In(Sn) in trigonal Pb2SnSe3 (space group No. 164) (1 in 4) was studied in DFT-LDA (remark: doubtful: it includes the strain energy of another functional's geometry), where its substitution energy E_sub equals 0.24 eV. Se(P) in monoclinic GaAl2PAs2 (space group No. 8) (1 in 6) was studied in r²SCAN+D3(BJ)-ATM (remark: doubtful), where its substitution energy E_sub equals 0.81 eV. Ga(Ti) in rhombohedral Mg2TiGeO6 (space group No. 146) (1 in 4) was studied in DFT (r2SCAN) (remark: doubtful: it includes the strain energy of another functional's geometry), where its substitution energy E_sub equals 6.19 eV. Within DFT (PBE), P(C) in orthorhombic CSi7 (space group No. 38) (1 in 4) (remark: doubtful: it includes the strain energy of another functional's geometry) is found to have a substitution energy E_sub of -1.92 eV. Sn(In) in rhombohedral HgIn (space group No. 166) (under +2.4% of biaxial strain in the (0001) plane, 1 in 16) was studied in PET-OMat-S (machine-learned potential), where its substitution energy E_sub equals 0.20 eV. Within PET-OMat-S (machine-learned potential), Pb substituting for In in wurtzite InN (space group P63mc) (1 in 18) is found to have a substitution energy E_sub of 1.58 eV. Within DFT (PBE), Hf(Ti) in B2 TiZn (space group No. 221) (1 in 16) is found to have a substitution energy E_sub of 0.08 eV. Within MACE-MPA-0 (machine-learned potential), S substituting for N (site 6 of 8) in GeSi5N8 (space group Pm) (1 in 24) is found to have a substitution energy E_sub of 2.79 eV. Au(Hg) (site 1 of 3) in triclinic Cd3Hg3Se2Te4 (space group No. 1) (1 in 6) was studied in r²SCAN+D3(BJ), where its substitution energy E_sub equals 0.74 eV. Within DFT (PBE), Sn substituting for Sb in La4BiSb (space group I4mm) (1 in 5) is found to have a substitution energy E_sub of 0.88 eV. Si(As) in hexagonal thallium(I) arsenate (space group No. 173) (1 in 4) was studied in SevenNet-l3i5 (machine-learned potential), where its substitution energy E_sub equals -3.32 eV. Within DFT (PBE), As substituting for Si in NiSi2 (space group Fm-3m) (1 in 16) is found to have a substitution energy E_sub of 0.75 eV. Sb(Sn) in rhombohedral TiSn3S8 (space group No. 166) (1 in 12) was studied in DFT (PBE), where its substitution energy E_sub equals 0.53 eV. Within rVV10, P substituting for S (site 3 of 3) in W2S3Se (space group P3m1) (1 in 12) is found to have a substitution energy E_sub of 1.66 eV. Within PET-OMat-S (machine-learned potential), I substituting for Te (site 2 of 6) in a sheet of BiSb3Te6 (1 in 12) is found to have a substitution energy E_sub of -0.09 eV. Within SevenNet-0 (machine-learned potential), Co(Pt) (next to 2 Ge, 2 Ni, 2 Pt and 4 Si) in monoclinic PtNiGeSi (space group No. 6) (1 in 8) is found to have a substitution energy E_sub of 0.53 eV. Within PBE+D3(BJ), As(S) (site 1 of 2) in trigonal SnSTe (space group No. 156) (1 in 8) is found to have a substitution energy E_sub of 1.03 eV. Nb(Mo) in tetragonal TaMoCo6 (space group No. 123) (1 in 4) was studied in DFT (PBE), where its substitution energy E_sub equals -0.63 eV. Nb substituting for Ti in Ta2TiC3 (space group I4/mmm) (1 in 5) was studied in DFT (PBEsol), where its substitution energy E_sub equals 0.76 eV. Within revPBE+D3(BJ), Al(Sn) (next to 1 C) in monoclinic Sn2CGe (space group No. 8) (1 in 18) (remark: doubtful: it includes the strain energy of another functional's geometry) is found to have a substitution energy E_sub of -0.78 eV. Cd substituting for Ga (site 2 of 2) in Lu3GaO6 (space group R-3) (1 in 4) was studied in DFT (r2SCAN), where its substitution energy E_sub equals 4.45 eV. Si(In) in rhombohedral InGaAl2O6 (space group No. 146) (1 in 4) was studied in MACE-MPA-0 (machine-learned potential), where its substitution energy E_sub equals -1.43 eV. Within DFT (PBEsol), Sn substituting for Sb in In4SbAs3 (space group P-43m) (1 in 4) (remark: doubtful) is found to have a substitution energy E_sub of 0.81 eV. Nb(Ta) in tetragonal TiTaC2 (space group No. 123) (1 in 8) was studied in DFT (r2SCAN), where its substitution energy E_sub equals 0.18 eV. Within optB88-vdW, Sb(Mo) in hexagonal NbMoS2Se2 (space group No. 187) (1 in 4) (remark: doubtful: it includes the strain energy of another functional's geometry) is found to have a substitution energy E_sub of 4.48 eV. Fe(Al) in monoclinic ordered Sc0.5Al0.5N (space group No. 8) (under +1.5% of biaxial strain in the (10-10) plane ({211} on the underlying cubic axes), 1 in 9) was studied in DFT (PBEsol) (remark: doubtful), where its substitution energy E_sub equals 3.39 eV. Within DFT (PBE), Ag substituting for Mn in MnAl2O4 spinel (space group Fd-3m) (1 in 8) is found to have a substitution energy E_sub of 3.38 eV. Within PBE+D3(BJ), Ta(Nb) in trigonal WNbSe2Te2 (space group No. 156) (1 in 4) is found to have a substitution energy E_sub of 0.22 eV. Sn(In) (site 2 of 2) in bixbyite indium oxide (space group No. 206) (1 in 16) was studied in DFT (PBEsol) (remark: doubtful), where its substitution energy E_sub equals -0.08 eV. Si(P) in trigonal Al3NPAs (space group No. 156) (1 in 4) was studied in DFT (r2SCAN), where its substitution energy E_sub equals 2.74 eV. Al substituting for In in Zr2InC MAX phase (space group P63/mmc) (1 in 8) was studied in DFT (r2SCAN) (remark: doubtful: it includes the strain energy of another functional's geometry), where its substitution energy E_sub equals 0.41 eV. Sb(Te) (next to 2 Hf and 1 Ta) in monoclinic HfTaTe4 (space group No. 10) (1 in 16) was studied in rev-vdW-DF2, where its substitution energy E_sub equals 0.97 eV.